Calculated properties

Crystal & System & Theory & Remark & Result \\
\hline
the aqueous cleavage of the Ge-Si bond of Ge(OSiH3)3-SiH3 (a cluster model of SiGe under its native oxide) by OH⁻ & 3 further explicit waters, etchant at 1 mol/L, associative path & r2SCAN-D4/SMD//B3LYP-D4 & this method missed its lab check; ωB97M-V's barriers for Ge and SiGe are far above those from measured etch rates & Δ‡G at 25 °C (greatest increase from the reactants or any preceding local minimum) 109.6 kJ mol⁻¹; log10 of the per-bond transition state theory rate in s⁻¹ at 25 °C in 1 M etchant -6.4 \\
neutral Si–N hydrolysis of Si(NH$_{2}$)$_{2}$F-NHSiH$_{3}$ (Si3N4 cluster model) in water & 3 additional explicit water molecules, pure water, associative pathway, not the lowest one found & ωB97M-V/C-PCM//B3LYP-D4 & this method missed its lab check; the vibrations don't confirm a saddle; ωB97M-V's Si-N barriers are far below those from measured etch rates & Δ‡G at 25 °C (greatest increase from the reactants or any preceding local minimum) 69.1 kJ mol⁻¹ \\